First-principles data

Within PBEsol, Fe substituting for Ga in TlSe-type InGaTe2 (I4/mcm) (1 in 8) (remark: doubtful: the moment doesn't fit the electron count, so bands are partly filled on this k-mesh) is found to have a total spin magnetic moment of the cell of 4.186 μB and a highest spin magnetic moment among all atomic sites of 3.139 μB.
Within PBEsol, Ru₂Ni₃Cu₂ (R3m) (remark: without LO-TO splitting) is found to have a top zone-centre optical mode of 291 cm⁻¹.
Within PET-OMat-S (machine-learned potential), the Y₂CuTe(100) surface (Cmcm) (8.1 Å film) is found to have a surface energy γ of 0.85 J m⁻².
Within r2SCAN, S substituting for P in CeRu2P2 (I4/mmm) (1 in 10) is found to have a cell length a of 4.003 angstrom, a lattice parameter c of 10.42 angstrom, an average distance from the dopant site to its 5 nearest neighbors of 2.471 angstrom and a lattice volume change on a per-atom basis of 4.248 %.
TaW3Se8 (Pmm2) was studied in rev-vdW-DF2, where its density of states within about 0.4 eV of the Fermi energy equals 0.311 states/eV per atom.
Within SOGGA, ZrPd₁₂Bi₃ (P4/mmm) (remark: doubtful: the average over energy may be far from the value at the Fermi level itself, and can even change the other way) is found to have a density of states within about 0.4 eV of the Fermi energy of 0.537 states/eV per atom.
the ScZr₃Ru₄(10-10) surface (R-3m) (3.9 Å film) was studied in HSE06 (remark: doubtful: it includes the strain energy of another functional's geometry), where its surface energy γ equals 2.62 J m⁻².
Within LDA, ordered AlP₀.₆Sb₀.₄ (Imm2) (remark: doubtful: it includes the strain energy of another functional's geometry) is found to have a formation energy of -0.38 eV/atom.
N incorporated on the O sublattice (2-fold site) in H₈CdCuO₄Cl₄ (P-1) (1 in 8) was studied in LDA, where its calculated largest gap near EF equals 2.224 eV and its calculated energy gap between occupied and unoccupied states equals 0.183 eV.
ordered Mg₀.₂₅Hg₀.₂₅Zn₀.₅Te₀.₂₅Se₀.₇₅ (P1) was studied in HSE06, where its Voigt–Reuss–Hill shear modulus equals 20.93 GPa, its Young's modulus (Voigt–Reuss–Hill average) equals 55.32 GPa, its alloy formation enthalpy from the I-4 parent compounds MgHgZn₂Te₄ and MgHgZn₂Se₄ equals 10.37 meV per atom, its Voigt-Reuss-Hill Poisson ratio ν_VRH equals 0.321, its isotropic aggregate VP equals 3.780 km s⁻¹ and its polycrystalline shear wave velocity equals 1.939 km s⁻¹.
ordered W₀.₅Mo₀.₅S₁.₅Se₀.₅ (C2/m) was studied in rVV10, where its hole conductivity effective mass (directional harmonic mean) equals 0.829 m_e.
Within PBEsol, Sc5Ir4Ga (P4/mmm) is found to have a calculated energy gap between occupied and unoccupied states of 0.000 eV.
the NiPtO₃(11-20) surface (R-3) (10.3 Å film) was studied in r2SCAN (remark: not the ground state), where its E_vac − E_CBM equals 6.33 eV.
La₅ZrZn₆Sn₆ (P3) (far pair) was studied in r²SCAN+SOC, where its density of states within about 0.4 eV of the Fermi energy equals 0.342 states/eV per atom.
A neutral B antisite on the Ga site (site 1 of 2) in GaBP₂ (P3m1) (32-atom cell, from the pure elements) was studied in PBEsol, where its formation enthalpy equals -0.15 eV.
Within HSEsol, the LiMnF₄(010) surface (P2₁/c) (7.0 Å film) is found to have a calculated band gap of 4.17 eV.
Within r2SCAN, a (10-11)-oriented film of AlP₃ (about 10 Å thick) is found to have an E_vac − E_CBM of 3.86 eV.
Pd2Ag5 (C2/c) was studied in PET-OMat-S (machine-learned potential), where its formation energy equals -0.06 eV/atom.
The neutral Ca self-interstitial in CaLa₃Te₄ (Cmmm) (32-atom cell) was studied in r²SCAN+SOC, where its density of states within about 0.4 eV of the Fermi energy equals 0.578 states/eV per atom.
the SrRu₂SiP(100) surface (I4mm) (8.2 Å film) was studied in optB86b-vdW, where its vacuum work function equals 4.09 eV.
Within HSE06, a neutral N vacancy (next to 3 Hf and 3 Zr) in HfZrMoN₃ (P-6m2) (48-atom cell, from the pure elements) (remark: doubtful: it includes the strain energy of another functional's geometry) is found to have a formation enthalpy of 3.37 eV.
Within r²SCAN+D3(BJ), In incorporated on the S sublattice (site 3 of 3) in HfS₃ (hafnium trisulphide) (P2₁/m) (1 in 24) is found to have a cell length a of 5.180 angstrom, a cell parameter along the b axis of 3.546 angstrom, a lattice parameter c of 8.930 angstrom, an average distance from the dopant site to its 4 nearest neighbors of 2.698 angstrom and a lattice volume change on a per-atom basis of -0.432 %.
HfNi₂Si₂ (P4/nmm) was studied in vdW-DF2, where its calculated band gap equals 0.00 eV.
A neutral Co antisite on the Pt site in FeCo₂Pt (P4/mmm) (32-atom cell) was studied in r2SCAN, where its avg. 1NN radial relaxation around the defect (+ outward, − inward) equals -0.055 angstrom and its maximum change in position of a host atom equals 0.060 angstrom.